DFT results

r2SCAN meta-GGA predicts that AcCd2BiO6 (R3) has an a of 5.846 Å and a cell length c of 15.44 Å.
DFT-LDA gives Ga$_\text{Cu}$ in stannite-type CdCu$_{2}$SiTe$_{4}$ (1 in 8) (remark: doubtful) a net spin magnetic moment per cell of 0.331 μ_B and a highest spin magnetic moment among all atomic sites of 0.075 μ_B.
r2SCAN meta-GGA predicts that a (100)-oriented surface of CuSb$_{2}$Y (P4/nmm, tetragonal) (6.4 Å film) has a mean nearest-neighbour distance of 2.786 Å, a slab thickness between the outermost nuclei of 4.956 Å and a minimum distance between any two atoms of 2.503 Å.
r2SCAN meta-GGA predicts that a (001)-oriented surface of LuO$_{3}$Sc (Pnma, orthorhombic) (10.6 Å film) has an ionization energy of 5.95 eV.
DFT (PBEsol) gives a (010)-oriented surface of MgNi$_{2}$Zr (Amm2, orthorhombic) (8.4 Å film) a work function φ of 3.83 eV.
HSE06 hybrid DFT predicts that AlCoCuIr (F-43m, cubic) (remark: doubtful: it includes the strain energy of another functional's geometry) has a formation energy from the elements of -0.40 eV/atom.
r2SCAN meta-GGA gives Ba$_{2}$Ge$_{4}$InPbPt$_{2}$ (P4mm, tetragonal) a mean atomic volume of 24.0 Å³ per atom.
HSE06 hybrid DFT predicts that MoSe$_{2}$ (Pa-3, cubic) has a mean density of states in a window of roughly ±0.4 eV centred on E$_{F}$ of 0.055 states/eV per atom, a spin polarisation of the electronic states near the Fermi level of -50.17 % and a highest spin magnetic moment among all atomic sites of 2.142 μ_B.
DFT (PBEsol) gives a neutral Ti-on-Nb antisite in HfTi4NbN6 (P4mm) (48-atom cell) a mean density of states in a window of roughly ±0.4 eV centred on E$_{F}$ of 0.415 states/eV per atom.
r2SCAN meta-GGA gives a (11-20)-oriented surface of GaMgNiSr (R3m, rhombohedral) (8.5 Å film) a mean nearest-neighbour distance of 2.602 Å, a slab thickness between the outermost nuclei of 6.779 Å and a minimum distance between any two atoms of 2.341 Å.
r2SCAN meta-GGA predicts that a (010)-oriented surface of Cu$_{2}$S$_{3}$Sn (Imm2, orthorhombic) (17.1 Å film) has a mean nearest-neighbour distance of 2.289 Å, a slab thickness between the outermost nuclei of 15.65 Å and a minimum distance between any two atoms of 2.227 Å.
DFT-LDA gives Pt$_\text{S}^{×}$ (site 6 of 6) in HfNbPtS$_{6}$ (P3m1, trigonal) (36-atom cell, from the pure elements) (remark: doubtful: it includes the strain energy of another functional's geometry) a formation energy of 2.71 eV.
MACE-MPA-0 (machine-learned potential) gives Zn$_\text{Ga}$ in AuCu$_{2}$GaTe$_{4}$ (I-42m, tetragonal) (1 in 4) an energy of substitution of 0.41 eV.
r2SCAN meta-GGA gives Mg substituting for Co in TiCoGe (P31m) (1 in 9) (remark: doubtful: the cells may be in different spin or electronic states, so their differences needn't come from the stated change) a mean density of states in a window of roughly ±0.4 eV centred on E$_{F}$ of 0.498 states/eV per atom, a spin polarisation of the electronic states near the Fermi level of 16.59 %, a net spin magnetic moment per cell of 5.061 μ_B and a highest spin magnetic moment among all atomic sites of 1.209 μ_B.
DFT (PBEsol) gives a (100)-oriented surface of AsAuTe (C2/m, monoclinic) (5.9 Å film) a surface energy of 0.29 J/m^2.
DFT-LDA predicts that the (111) surface of Ti6Al2C (Fm-3m) (9.4 Å film) (remark: doubtful: it includes the strain energy of another functional's geometry) has a surface energy of 2.19 J/m^2.
TM gives S$_{3}$Ti$_{2}$ (R-3, rhombohedral) a mean density of states in a window of roughly ±0.4 eV centred on E$_{F}$ of 0.636 states/eV per atom.
DFT (PBEsol) predicts that a (100)-oriented surface of GaI$_{5}$Rb$_{4}$ (I4, tetragonal) (16.9 Å film) has a surface energy of 0.11 J/m^2.
r2SCAN meta-GGA predicts that Cu$_\text{Pt}$ in Mg$_{5}$PtY (Cmcm, orthorhombic) (1 in 6) has an energy of substitution of 2.30 eV.
r2SCAN+rVV10 gives Co3PdNi (Cmcm) (remark: doubtful: it includes the strain energy of another functional's geometry) a formation energy from the elements of 0.04 eV/atom.
r2SCAN meta-GGA gives a (010)-oriented surface of Ce$_{2}$Ni$_{2}$Sn (Immm, orthorhombic) (11.5 Å film) a mean density of states in a window of roughly ±0.2 eV centred on E$_{F}$ of 1.085 states/eV per atom, a spin polarisation of the electronic states near the Fermi level of 65.17 % and a highest spin magnetic moment among all atomic sites of 0.960 μ_B.
r2SCAN meta-GGA predicts that As$_\text{N}$ (site 1 of 3) in Ba$_{5}$CrN$_{5}$ (C2/m, monoclinic) (1 in 20) has an a of 10.63 Å, a unit cell dimension b of 11.80 Å, a cell length c of 9.718 Å, an average nearest-neighbor distance at the 6-coordinate dopant site of 3.073 Å and a relative change in volume per atom of 4.352 %.
DFT (PBEsol) predicts that Mo$_{2}$V$_{3}$ (R-3m, rhombohedral) has a mean atomic volume of 13.8 Å³ per atom.
r2SCAN+D3(BJ) predicts that ordered Si$_{0.75}$Ge$_{0.25}$S$_{2}$ (P1, triclinic) has a calculated bandgap of 2.91 eV.